Simulation summary

| Formula | Case | Method | Remark | Result |
|---|---|---|---|---|
| bare germanium (001) surface with a 2×1 reconstruction | band of the bend of GeH bonded to three Ge (2 modes per cell) at the reacting site after the step Si2H6(g) → Si2H5* + H* (at neighbouring atoms of two dimers in one row (bare Ge and bare Ge)), 2.6 nm² supercell | PBEsol | the product may have lower forms | intensity-weighted centroid of the harmonic frequencies 526 cm-1 |
| the aqueous cleavage of the Si-N bond of Si(NH2)3-N(SiH3)2 (a cluster model of silicon nitride) by water (helped by NH3) | 3 further explicit waters, etchant at 1 mol/L, associative path | PBE0-D3(BJ)/SMD//B3LYP-D4 | this method missed its lab check; ωB97M-V's Si-N barriers are far below those from measured etch rates | overall free-energy barrier ΔG‡ (25 °C, largest climb from the reactants or any earlier minimum) 62.9 kJ/mol; common logarithm of the transition-state theory (TST) rate per bond per second in 1 molar etchant at 25 °C 1.8 |